| Formula | Symmetry | Case | Functional | Remark | ⁶⁹Ga isotropic hyperfine coupling [MHz] | Ga-69 dipolar hyperfine constant A_dip (A∥ = A_iso + 2A_dip) [MHz] |
|---|---|---|---|---|---|---|
| wurtzite GaN | P63mc | point defect Mo_Ga, charge +1, spin 1, about C3v symmetry, nucleus: Ga with 4 N at 1.93 to 1.99 Å, 3.17 Å from the atom with the most spin, mean of 3 alike | PBEsol on HSE06 geometries | the isotropic part lacks core polarization | 63.4 | 2.81 |
| β-Ga2O3 | C2/m | Ge_Ga–O_i center, charge 0, spin 1/2, on the Ga site with 4 O at a mean 1.84 Å, about C1 symmetry, nucleus: Ga with 5 O at 1.86 to 1.99 Å, 1.99 Å from the atom with the most spin | PBEsol on HSE06 geometries | this charge is never the stable one; the isotropic part lacks core polarization | -44.6 | 2.07 |